Simulation summary

transition-state theory on r2SCAN+rVV10 gives the reaction [C2H6N]* + MoO2Cl2 → Cl* + [C2H6N]MoO2Cl at a full inhibitor layer of (dimethylamino)trimethylsilane (bound by SiMe3(NMe2) + F* → C2H6N* + SiC3H9F; 2.5 per nm²) on amorphous HfO2 with 6.7 F per nm² (1.19 nm² cell, gas at 10 Pa) (remark: not checked against measurements; from a constrained structure, not a true saddle; one patch of a glass that a learned potential made; the slab has a lower form; with estimated vibrations) an Arrhenius Ea of the reaction from the adsorbed state at 400 °C of 1.32 eV, a log₁₀ of the Arrhenius prefactor for the surface reaction starting from the adsorbed state, in s⁻¹, at 400 °C of 13.2, a log10 of the first-order rate constant for reaction of the adsorbed species, in s⁻¹, at 400 °C of 3.3, a lg(k_rev/s⁻¹), T = 400 °C of 11.2 and a log10 γ (γ = reaction probability per collision) at 400 °C of -5.0.

transition-state theory on r2SCAN+rVV10 gives the reaction WF5* + H2 → WHF4* + HF on TiN(111) with the next layer's N sites all occupied by O, H on one in three O, and the product of WF6 reacting at O-H* to give O-WF5* and HF (supercell area 0.93 nm², p_gas = 10 Pa) (remark: not checked against measurements) an Arrhenius Ea of the reaction from the adsorbed state at 250 °C of 1.75 eV, a log₁₀ of the Arrhenius prefactor for the surface reaction starting from the adsorbed state, in s⁻¹, at 250 °C of 9.7, a log10 of the first-order rate constant for reaction of the adsorbed species, in s⁻¹, at 250 °C of -7.2, a lg(k_rev/s⁻¹), T = 250 °C of 6.4 and a log10 γ (γ = reaction probability per collision) at 250 °C of -19.4.